crystal	space group	system	method	remark	result
W35C37	P3m1	-	r²SCAN	-	G-modulus 277 GPa; Young modulus 674 GPa
monoclinic Cu2Ti4O9	C2/m, no. 12	-	HSE	-	calculated minimum direct band gap 2.58 eV
tetragonal Ge	P43212, no. 96	-	r²SCAN	-	heat of formation 0.18 eV/atom
NaHfTi2N4	R3m	-	r²SCAN	-	calculated band gap 0.00 eV
TlTiTaO6	P21/c	neutral O vacancy, O-rich	r²SCAN+U	-	energy of formation 2.71 eV
rhombohedral GaTi4Se8I	R3m, no. 160	-	r²SCAN+rVV10	-	calculated band gap 0.00 eV
monoclinic CuSi2O5	P2/m, no. 10	-	r²SCAN+U+rVV10	-	atomic volume 11.4 Å3/atom
monoclinic Sn2Ta2O7	C2/c, no. 15	-	HSE	-	calculated band gap 2.29 eV
tetragonal TbZr2Ru3	P4/mmm, no. 123	-	r²SCAN	4f moments left out	net magnetization 0.00 μB per atom
hexagonal NaTi2TaN4	P63/mmc, no. 194	no spin	r²SCAN	-	bulk modulus K 196 GPa
rhombohedral Li3Ta8Ru3Ir5Sn3Ge5	R3m, no. 160	-	r²SCAN	-	crystal density 12.62 g cm⁻³; cohesive energy per atom 6.18 eV/atom
NbMoInB2	Immm	-	r²SCAN+rVV10	-	atomic volume 13.8 Å3/atom
orthorhombic GdV3O6	Pnma, no. 62	-	r²SCAN	-	crystal density 6.21 g cm⁻³; ΔE vs. competing phases 15 meV atom⁻¹; cohesive energy per atom 6.45 eV/atom
Ca3SbN	Pm-3m	-	HSE	-	calculated band gap 1.10 eV
BaAc2O4	R-3m	-	r²SCAN+rVV10	-	crystal density 8.16 g cm⁻³; ΔE vs. competing phases 9 meV atom⁻¹; cohesive energy per atom 6.46 eV/atom
rock-salt MnO	-	(100) facet	r²SCAN+U	-	VBM depth below vacuum 4.28 eV